First-principles data

Formula  Space group  Case  Functional  Result
RuRhPt6  P4/mmm  neutral Pt on the Ru site, 32 atoms per supercell  r2SCAN+SOC  average DOS within approximately ±0.4 eV of the Fermi level 1.363 states/eV per atom
(10-11) Y4Ir2Pd surface  R-3m  8.2 Å slab  GGA-PBEsol  surface energy σ 1.45 J/m²
(010) BaMg5Pt2 surface  Immm  12.2 Å slab  HSE12s  work function 3.09 eV
K2NaInBr4  P2/m  neutral Na vacancy, 32 atoms per supercell  LDA  total spin magnetic moment of the cell 0.926 μ_B; maximum spin magnetic moment on a single atom 0.083 μ_B
K8Au2TeCl5  Fmm2  close pair  GGA-PBEsol  pair interaction energy (negative = attractive) -2.111 eV
Pt3Ni  P-6m2  neutral Pt vacancy (next to 3 Ni and 9 Pt), 36-atom cell  HISS  average DOS within approximately ±0.4 eV of the Fermi level 0.462 states/eV per atom; electron spin polarization in an energy window around EF -27.49 %; maximum spin magnetic moment on a single atom 1.524 μ_B
ordered Mg0.25Zn0.75Pt  I4/mmm  Cd on the Zn site (next to 4 Mg and 8 Pt), 1 of 15 replaced  r²SCAN  lattice parameter a 4.086 Å; lattice parameter c 13.99 Å; average of the 12 shortest interatomic distances from the doping site 2.822 Å; per-atom volume change ΔV/V0 1.108 %
AuAgIn4  P4/mmm  Li substituting for Ag, 1 in 4  r2SCAN+SOC  average DOS within approximately ±0.4 eV of the Fermi level 0.323 states/eV per atom